La5As4Bi (R-3m, rhombohedral), neutral V_La (site 2 of 3), 40 atoms/cell by r²SCAN -> density of states within about 0.4 eV of the Fermi level 0.337 states/eV per atom
molybdenum(III) iodide (Pmmn, orthorhombic), neutral Mo_i, 32-atom supercell, Mo-rich conditions by HSE06 (remark: doubtful: it includes the strain energy of another functional's geometry) -> formation energy 2.9 eV
Ca3PtAl3Sn2 (P-62m), (10-10) surface, 18.8 Å film by HISS+SOC -> work function 3.4 eV
Sc4BBi2 (I4/mmm, tetragonal) by SevenNet-l3i5 (machine-learned potential) -> volume 23 Å³/atom
InB2P2As (11-20) surface (P3m1, trigonal), 7.0 Å thick film by HSE06 -> ionization potential 5.4 eV
Ga3PAs2 (C2), (100) surface, 5.9 Å film by HSE06 -> ionization potential 5.5 eV
SbVO4 (I4_1md, tetragonal) by r²SCAN -> largest spin moment on one atom 1.621 μB
BaSr2Au6 (10-10) surface (P6/mmm, hexagonal), 21.4 Å thick film by N12 -> work function 3.3 eV
Nb5TiC6 (010) surface (C2/m, monoclinic), 4.7 Å thick film by BEEF-vdW (remark: doubtful: it includes the strain energy of another functional's geometry) -> surface energy 3.4 J/m2
La6As2S (C2/m, monoclinic) by r2SCAN+rVV10 -> density of states within about 0.4 eV of the Fermi level 0.943 states/eV per atom
ordered Mg0.5Hg0.5Se0.25S0.75 (Pm, monoclinic) by PBEsol (remark: doubtful) -> mean electronic relative permittivity 6.888, long-wavelength refractive index (mean over directions) 2.624
Cu4Mg2TiSnS2Te6 (Cm, monoclinic) by B1WC -> calculated band gap 1.4 eV
ordered LaP0.8Sb0.2 (100) surface (C2/m, monoclinic), 18.6 Å thick film by OFR2 -> work function 2.8 eV
ordered Sr0.75Ca0.25S (P4/mmm, tetragonal) by MACE-MPA-0 (machine-learned potential) -> elastic constant C44 28.49 GPa, Poisson's ratio (Hill average) 0.226, longitudinal speed of sound in a polycrystal 5.384 km/s, transverse speed of sound in a polycrystal 3.206 km/s, elastic Debye temperature 353.2 K
InAl5P3As3 (P3m1, trigonal), neutral P_As (site 1 of 3), 36-atom host supercell, chemical potentials taken from the elemental phases by r²SCAN -> formation energy -0.2 eV
ZrRhZnIn (110) surface (F-43m, cubic), 6.9 Å thick film by r²SCAN -> surface energy 1.4 J/m2
PbAl2TiO6 (C2/c, monoclinic) by r2SCAN+rVV10 -> formation energy -2.9 eV/atom
Zr2Ge, (100) film, about 10 Å thick by PBEsol -> work function 3.7 eV
Ga2B3N5 (Cm, monoclinic), neutral V_N (site 5 of 5), 30-atom host supercell, chemical potentials taken from the elemental phases by PET-OMat-S (machine-learned potential) -> formation energy 3.7 eV
CrSeI (Pmmn), sheet, 1 layer by r2SCAN+rVV10+SOC -> magnetic moment 1.0 μB/atom
Ga2AsSb (P21), (100) surface, 11.4 Å film by PBEsol -> surface energy 0.4 J/m2
Sn3Ge9Si2 (P1, triclinic), neutral V_Ge (site 4 of 9), 28-atom host supercell, chemical potentials taken from the elemental phases by TPSS (remark: doubtful: it includes the strain energy of another functional's geometry) -> formation energy 1.6 eV
Sc3GeS2 (11-20) surface (P-3m1, trigonal), 5.6 Å thick film by r2SCAN+SOC -> work function 3.7 eV
Sr5CaO6 (010) surface (C2/m, monoclinic), 16.1 Å thick film by r²SCAN -> electron affinity 0.9 eV
Fe4PdPtB4 (P4/m) by r²SCAN -> density of states within about 0.4 eV of the Fermi level 0.559 states/eV per atom, spin polarisation near the Fermi level -43.66 %, shear modulus (Hill average) 105.8 GPa, Young's modulus (Hill average) 272.6 GPa, largest spin moment on one atom 2.649 μB, energy of mixing from Fe2PdB2 and Fe2PtB2 in the P4/mbm structure 1.796 meV/atom
Mg2InBi (001) surface (Pmmn, orthorhombic), 10.5 Å thick film by HSE06 -> work function 3.6 eV
AuAg2Sn4 (C2/m), (001) surface, 16.6 Å film by SevenNet-0 (machine-learned potential) -> surface energy 0.4 J/m2
β-trisilicon tetranitride, Pt_Si, 1 in every 18 substituted by BEEF-vdW -> calculated widest gap near the Fermi level 2.107 eV, calculated gap between filled and empty levels 0.480 eV [measured: undoped Si3N4 (amorphous): band gap = 5.0 eV (298 K)]
Cs2HgF4 (I4/mmm), (001) surface, 21.4 Å film by r2SCAN-L -> ionization potential 4.9 eV
Fr2RbLuF6 (Fm-3m, cubic) by r²SCAN -> electron effective mass 0.41 m_e
LuCoH3 (Cmcm, orthorhombic), neutral V_H (4-fold site), 30 atoms/cell by r²SCAN (remark: doubtful: a label or description may not fit the structure that was computed) -> mean outward shift of the defect site's first shell of neighbours 0.009 Å
IrCu (100) surface (C2/m, monoclinic), 17.1 Å thick film by HSE06 -> calculated band gap 0.0 eV